{"compound": "low-density a-InGaZnO₄ (ρ = 4.75 g/cm³)", "system": "O atom (bonded to 3 In; 3.14 Å from the defect) at an O vacancy (charge +2; the missing O was bonded to 2 In, 1 Ga and 1 Zn; nearest metals Ga at 2.1 Å, In at 2.2 Å, In at 2.7 Å, Zn at 2.9 Å and Ga at 3.1 Å)", "method": "HSE06 on r2SCAN geometries", "remark": "such values missed their lab check; a learned potential made the glass; includes a lasting rearrangement of the glass", "NQCC C_Q for ¹⁷O [MHz]": 5.86}